{"formula": "c-silicon", "case": "complex formed by a substitutional indium impurity and the oxygen interstitial, total spin moment of 1 μB in the 0 charge state and 0 μB in the -1 charge state", "xc": "DD-r²SCAN", "remark": "the pair isn't bound at some charges; such values missed their lab check", "vertical luminescence energy for conduction-band electron capture, initial defect charge 0 [eV]": 0.45, "vertical photoionization energy for hole emission from charge state 0 [eV]": 0.69}